Simulation summary

Cu3IrMg2 in R-3m by r2SCAN meta-GGA => compression modulus 131 GPa
Sn4TiZr3O12 in Pm by r2SCAN meta-GGA => compression modulus 114 GPa
SnCu2Tl2S4 in Fmm2 by r²SCAN+rVV10 => compression modulus 46 GPa
VFeAs2 in P21/m by r2SCAN meta-GGA => compression modulus 96 GPa
fcc Ir in Fm-3m by r2SCAN meta-GGA => compression modulus 379 GPa; vs measured: bulk modulus 365.79 GPa (298 K)
PrCs2F5 in Pnma by r²SCAN+rVV10 => compression modulus 38 GPa
NbCrCaSrO6 in Pc by DFT (PBEsol) => compression modulus 179 GPa
TiP-type ZrAs by r²SCAN+rVV10 => compression modulus 129 GPa